First-principles data

phonons alone in r2SCAN, at 300 K gives molybdenum monophosphide in No. 62 a mean free path of electrons at 300 K in r2SCAN, with any correction for spin-orbit coupling of 4.0 nm and a phonon-limited resistivity at 300 K in r2SCAN, with any correction for spin-orbit coupling of 42.76 μΩ cm. the Boltzmann equation for a metal (on r2SCAN's electron-phonon coupling, with PBEsol's spin-orbit correction) predicts that α-tungsten monocarbide has a mean free path of electrons at 300 K in r2SCAN, with any correction for spin-orbit coupling of 23.6 nm, a phonon-limited resistivity at 300 K in r2SCAN, with any correction for spin-orbit coupling of 15.07 μΩ cm, a resistivity at 300 K of a square wire 8 nm wide in r2SCAN, with any correction for spin-orbit coupling of 44.6 μΩ cm, a Drude lifetime of the electrons at 300 K in r2SCAN, with any correction for spin-orbit coupling of 39.5 fs, a ratio of the highest to the lowest resistivity by direction in r2SCAN, with any correction for spin-orbit coupling of 1.07 and a phonon-limited resistivity at 300 K along the best direction in r2SCAN, with any correction for spin-orbit coupling of 14.41 μΩ cm. the Boltzmann equation for a metal (on r2SCAN's electron-phonon coupling, with PBEsol's spin-orbit correction) predicts that Sc₄Sb₃Se in No. 65 has a mean free path of electrons at 300 K in r2SCAN, with any correction for spin-orbit coupling of 11.5 nm, a phonon-limited resistivity at 300 K in r2SCAN, with any correction for spin-orbit coupling of 22.50 μΩ cm, a resistivity at 300 K of a square wire 8 nm wide in r2SCAN, with any correction for spin-orbit coupling of 38.4 μΩ cm, a Drude lifetime of the electrons at 300 K in r2SCAN, with any correction for spin-orbit coupling of 18.2 fs, a ratio of the highest to the lowest resistivity by direction of 1.07 and a phonon-limited resistivity at 300 K along the best direction of 21.56 μΩ cm. the Boltzmann equation for a metal (on r2SCAN's electron-phonon coupling, with PBEsol's spin-orbit correction) predicts that Sr₃Au₄Si₄ in No. 71 has a mean free path of electrons at 300 K in r2SCAN, with any correction for spin-orbit coupling of 4.4 nm, a phonon-limited resistivity at 300 K of 46.43 μΩ cm, a resistivity at 300 K of a square wire 8 nm wide in r2SCAN, with any correction for spin-orbit coupling of 48.7 μΩ cm, a Drude lifetime of the electrons at 300 K in r2SCAN, with any correction for spin-orbit coupling of 7.5 fs, a ratio of the highest to the lowest resistivity by direction in r2SCAN, with any correction for spin-orbit coupling of 1.88 and a phonon-limited resistivity at 300 K along the best direction in r2SCAN, with any correction for spin-orbit coupling of 34.84 μΩ cm. phonons alone in r2SCAN, at 300 K predicts that ScZr₃N₄ in No. 221 has a mean free path of electrons at 300 K in r2SCAN, with any correction for spin-orbit coupling of 6.7 nm and a phonon-limited resistivity at 300 K of 12.72 μΩ cm. the Boltzmann equation for a metal (on r2SCAN's electron-phonon coupling, with PBEsol's spin-orbit correction) gives Hf₃GaC₂ in No. 194 a mean free path of electrons at 300 K in r2SCAN, with any correction for spin-orbit coupling of 11.5 nm, a phonon-limited resistivity at 300 K in r2SCAN, with any correction for spin-orbit coupling of 22.18 μΩ cm, a resistivity at 300 K of a square wire 8 nm wide in r2SCAN, with any correction for spin-orbit coupling of 29.6 μΩ cm, a Drude lifetime of the electrons at 300 K of 15.2 fs, a ratio of the highest to the lowest resistivity by direction in r2SCAN, with any correction for spin-orbit coupling of 6.27 and a phonon-limited resistivity at 300 K along the best direction in r2SCAN, with any correction for spin-orbit coupling of 15.96 μΩ cm. the Boltzmann equation for a metal (on r2SCAN's electron-phonon coupling, with PBEsol's spin-orbit correction) gives Sc₂Mg₂Hf in No. 139 a mean free path of electrons at 300 K in r2SCAN, with any correction for spin-orbit coupling of 7.1 nm, a phonon-limited resistivity at 300 K of 38.36 μΩ cm, a resistivity at 300 K of a square wire 8 nm wide in r2SCAN, with any correction for spin-orbit coupling of 43.7 μΩ cm, a Drude lifetime of the electrons at 300 K in r2SCAN, with any correction for spin-orbit coupling of 13.8 fs, a ratio of the highest to the lowest resistivity by direction in r2SCAN, with any correction for spin-orbit coupling of 3.71 and a phonon-limited resistivity at 300 K along the best direction in r2SCAN, with any correction for spin-orbit coupling of 29.02 μΩ cm. phonons alone in r2SCAN, at 300 K gives Zr₂SiAs₃ in No. 115 a mean free path of electrons at 300 K in r2SCAN, with any correction for spin-orbit coupling of 7.6 nm and a phonon-limited resistivity at 300 K in r2SCAN, with any correction for spin-orbit coupling of 31.09 μΩ cm. phonons alone in r2SCAN, at 300 K predicts that KAg₃In₂ in No. 63 has a mean free path of electrons at 300 K in r2SCAN, with any correction for spin-orbit coupling of 9.0 nm and a phonon-limited resistivity at 300 K in r2SCAN, with any correction for spin-orbit coupling of 36.81 μΩ cm. phonons alone in r2SCAN, at 300 K predicts that Mg₁₆ZnAl₁₂ in No. 217 has a mean free path of electrons at 300 K in r2SCAN, with any correction for spin-orbit coupling of 10.8 nm and a phonon-limited resistivity at 300 K of 18.55 μΩ cm. the Boltzmann equation for a metal (on r2SCAN's electron-phonon coupling, with PBEsol's spin-orbit correction) gives Ta₅Se₂ in No. 139 a mean free path of electrons at 300 K in r2SCAN, with any correction for spin-orbit coupling of 3.0 nm, a phonon-limited resistivity at 300 K in r2SCAN, with any correction for spin-orbit coupling of 67.83 μΩ cm, a resistivity at 300 K of a square wire 8 nm wide in r2SCAN, with any correction for spin-orbit coupling of 58.7 μΩ cm, a Drude lifetime of the electrons at 300 K in r2SCAN, with any correction for spin-orbit coupling of 6.7 fs, a ratio of the highest to the lowest resistivity by direction of 7.64 and a phonon-limited resistivity at 300 K along the best direction of 48.18 μΩ cm. phonons alone in r2SCAN, at 300 K predicts that Y3Ni2Ga7 in Cmmm has a mean free path of electrons at 300 K in r2SCAN, with any correction for spin-orbit coupling of 5.3 nm and a phonon-limited resistivity at 300 K of 32.04 μΩ cm. the Boltzmann equation for a metal (on r2SCAN's electron-phonon coupling, with PBEsol's spin-orbit correction) predicts that rock-salt HfC in Fm-3m has a mean free path of electrons at 300 K in r2SCAN, with any correction for spin-orbit coupling of 25.3 nm, a phonon-limited resistivity at 300 K of 14.88 μΩ cm, a Drude lifetime of the electrons at 300 K in r2SCAN, with any correction for spin-orbit coupling of 28.8 fs, a ratio of the highest to the lowest resistivity by direction in r2SCAN, with any correction for spin-orbit coupling of 1.00 and a phonon-limited resistivity at 300 K along the best direction in r2SCAN, with any correction for spin-orbit coupling of 14.88 μΩ cm. Experimentally, HfC (Fm-3m) has a resistivity of 45 μΩ cm (rock salt). phonons alone in r2SCAN, at 300 K gives Pd₂Ga in No. 62 a mean free path of electrons at 300 K in r2SCAN, with any correction for spin-orbit coupling of 8.3 nm and a phonon-limited resistivity at 300 K in r2SCAN, with any correction for spin-orbit coupling of 17.14 μΩ cm. the Boltzmann equation for a metal (on r2SCAN's electron-phonon coupling, with PBEsol's spin-orbit correction) predicts that TaV₂C in No. 63 has a mean free path of electrons at 300 K in r2SCAN, with any correction for spin-orbit coupling of 10.4 nm, a phonon-limited resistivity at 300 K of 15.22 μΩ cm, a resistivity at 300 K of a square wire 8 nm wide in r2SCAN, with any correction for spin-orbit coupling of 35.0 μΩ cm, a Drude lifetime of the electrons at 300 K in r2SCAN, with any correction for spin-orbit coupling of 21.1 fs, a ratio of the highest to the lowest resistivity by direction in r2SCAN, with any correction for spin-orbit coupling of 1.05 and a phonon-limited resistivity at 300 K along the best direction in r2SCAN, with any correction for spin-orbit coupling of 14.83 μΩ cm. the Boltzmann equation for a metal (on r2SCAN's electron-phonon coupling, with PBEsol's spin-orbit correction) gives Sc₃TlO in No. 221 a mean free path of electrons at 300 K in r2SCAN, with any correction for spin-orbit coupling of 4.5 nm, a phonon-limited resistivity at 300 K in r2SCAN, with any correction for spin-orbit coupling of 34.84 μΩ cm, a resistivity at 300 K of a square wire 8 nm wide in r2SCAN, with any correction for spin-orbit coupling of 47.5 μΩ cm, a Drude lifetime of the electrons at 300 K in r2SCAN, with any correction for spin-orbit coupling of 12.0 fs, a ratio of the highest to the lowest resistivity by direction in r2SCAN, with any correction for spin-orbit coupling of 1.00 and a phonon-limited resistivity at 300 K along the best direction in r2SCAN, with any correction for spin-orbit coupling of 34.84 μΩ cm.